Calculations on a neutral missing Se atom (v(Se)) (site 1 of 4) in AlGaTeSe [P3m1] (48-atom cell, chemical potentials of the pure elements) with rVV10 yield an E_f of 2.73 eV.
With HISS, we obtain for TiTa2SiC4(11-20) surface [P3m1] (4.9 Å slab) an ionization energy of 4.50 eV.
With DFT-PBEsol, we obtain for the (110) surface of W5Mo [P4/mmm] (4.5 Å film) (remark: doubtful) a N(E) within ~0.2 eV of E_F of 0.924 states/eV per atom.
With DFT-PBEsol, we obtain for substitutional W on the Ti site (W(Ti)) in Al2Ir2Mn3Ti [P-4m2] (1 of 4 replaced) (remark: doubtful) a cell length a of 4.171 Å, a unit-cell edge length c of 5.899 Å, a ⟨d_NN⟩ (dopant site, 8-fold coordination) of 2.566 Å and an atomic volume change ΔΩ/Ω_0 of -0.009 %.